DFT results

r2SCAN+U predicts that bismuth iron titanium oxide (Bi2FeTiO6) (space group P1, triclinic) has an elastic shear modulus of 33.7 GPa, a Young's modulus of elasticity of 89.8 GPa, a lateral contraction ratio ν of 0.33, a ρ of 7.93 g/cc, an incompressibility K of 78.5 GPa and an A^U of 2.4. DFT (r2SCAN) gives PuSi2 (plutonium disilicide) (space group P6/mmm, hexagonal) an elastic shear modulus of 66.2 GPa, a Young's modulus of elasticity of 163 GPa, a lateral contraction ratio ν of 0.23, a ρ of 8.85 g/cc, an incompressibility K of 98.2 GPa and an A^U of 0.51. In the lab, it shows a density of 9.18 g/cm³ (β, hexagonal, theoretical density). DFT (r2SCAN) gives RbSr2Nb3O10 (space group P4/mmm) an elastic shear modulus of 32.8 GPa, a Young's modulus of elasticity of 88.7 GPa, a lateral contraction ratio ν of 0.35, a ρ of 4.93 g/cc, an incompressibility K of 91.7 GPa and an A^U of 16. r2SCAN+U predicts that CoBO3 (space group P-1, triclinic) has an elastic shear modulus of 29.2 GPa, a Young's modulus of elasticity of 76.9 GPa, a lateral contraction ratio ν of 0.32, a ρ of 3.30 g/cc, an incompressibility K of 50.6 GPa and an A^U of 6.6. DFT (r2SCAN) gives yttrium cobalt iridium silicide (Y2CoIr4Si3) (space group P-4m2, tetragonal) an elastic shear modulus of 71.5 GPa, a Young's modulus of elasticity of 191 GPa, a lateral contraction ratio ν of 0.33, a ρ of 10.9 g/cc, an incompressibility K of 191 GPa and an A^U of 0.09. DFT (r2SCAN) predicts that InF3 (indium(III) fluoride) (space group Pm-3m, cubic) has an elastic shear modulus of 37.2 GPa, a Young's modulus of elasticity of 98.9 GPa, a lateral contraction ratio ν of 0.33, a ρ of 4.03 g/cc, an incompressibility K of 97.0 GPa and an A^U of 6.6. As measured, InF3 (hexagonal, R-3c) has a density of 4.39 g/cm³ (298 K). DFT (r2SCAN) gives Sc3Pd12Al (space group P4/mmm) an elastic shear modulus of 56.8 GPa, a Young's modulus of elasticity of 153 GPa, a lateral contraction ratio ν of 0.34, a ρ of 9.70 g/cc, an incompressibility K of 164 GPa and an A^U of 1.6. DFT (r2SCAN) predicts that the Ba-Y-Mg compound BaYMg17 (space group R3m, rhombohedral) has an elastic shear modulus of 25.9 GPa, a Young's modulus of elasticity of 62.9 GPa, a lateral contraction ratio ν of 0.21, a ρ of 2.22 g/cc, an incompressibility K of 36.7 GPa and an A^U of 0.06.